Calculated properties

At the HSE06 level, ordered Mg<sub>0.2</sub>Cd<sub>0.8</sub>S<sub>0.6</sub>Te<sub>0.1</sub>Se<sub>0.3</sub> in #6 shows an E<sub>mix</sub> (ref. MgCd<sub>4</sub>S<sub>3</sub>Se<sub>2</sub> and MgCd<sub>4</sub>S<sub>3</sub>Te<sub>2</sub>, both R3m) of 4.740 meV/atom. At the PBEsol+D3(BJ) level, ordered Mg<sub>0.2</sub>Cd<sub>0.8</sub>S<sub>0.6</sub>Te<sub>0.2</sub>Se<sub>0.2</sub> in #6 (remark: doubtful: it includes the strain energy of another functional's geometry) shows an E<sub>mix</sub> (ref. MgCd<sub>4</sub>S<sub>3</sub>Se<sub>2</sub> and MgCd<sub>4</sub>S<sub>3</sub>Te<sub>2</sub>, both R3m) of 0.318 meV/atom.